According to r2SCAN with the gap of HSE06, with independent particles, monoclinic MnO(SeO4) (C2/c) has a film's extinction coefficient k at 365 nm of 0.41 and a film's refractive index n at 365 nm of 2.90.

According to r2SCAN, with independent particles, hexagonal Hf3Al3C5 (P63/mmc) has a film's extinction coefficient k at 365 nm of 1.25 and a film's refractive index n at 365 nm of 3.09.